First-principles data

## a-GaZnO (Ga:Zn = 1:1), Ga atom (bonded to 4 O; 3.53 Å from the defect) at an O vacancy holding one H (charge +1; as H on metal; the missing O was bonded to 2 Ga and 1 Zn; nearest metals Ga at 1.8 Å, Zn at 2.0 Å, Ga at 3.1 Å, Ga at 3.5 Å and Zn at 3.6 Å)
LAK on r2SCAN geometries results
remark: such values missed their lab check; a learned potential made the glass; the sign means little, as η is near 1
⁷¹Ga C_Q: -7.9 MHz